{"formula": "CaYBiSe4", "sg": "No. 10", "xc": "r²SCAN+rVV10", "ΔH_f [eV/atom]": -1.58}
{"formula": "CrSnO4", "sg": "No. 14", "xc": "r²SCAN+U", "elastic stiffness C44 [GPa]": 145, "elastic stiffness C55 [GPa]": 103, "elastic stiffness C66 [GPa]": 186, "elastic stiffness C15 [GPa]": 35.9, "elastic stiffness C25 [GPa]": -12.0, "elastic stiffness C35 [GPa]": 36.0}
{"formula": "BaAsSe2F", "sg": "P-1", "xc": "r²SCAN+rVV10", "bulk/shear modulus ratio": 1.78, "speed of sound (longitudinal) [km/s]": 2.94, "S-wave velocity V_S [km/s]": 1.67, "mean sound speed [km/s]": 1.85, "Debye temperature [K]": 186, "minimum lattice thermal conductivity κ_min [W/m·K]": 0.40}
{"formula": "C15H12CdN4O4", "sg": "P-1", "xc": "HSE", "calculated band gap E_g [eV]": 4.24}